MACE-MPA-0 (machine-learned potential) gives Y₆NbO₁₂ [R3̄, #148] a lowest ω_opt(Γ) (< 0 if imaginary) of 102.7 cm^-1.
DFT (PBEsol) gives SnGeSi₆ [R3m, #160] a lowest ω_opt(Γ) (< 0 if imaginary) of 80.04 cm^-1, an average κL at 300 K of 34.29 W/(m·K), a lattice thermal conductivity κ⊥ (normal to c) at 300 K of 34.09 W/(m·K), a κL,c(300 K) of 34.68 W/(m·K) and a mean phonon thermal conductivity κph at 300 K, excluding phonon-isotope scattering of 37.81 W/(m·K).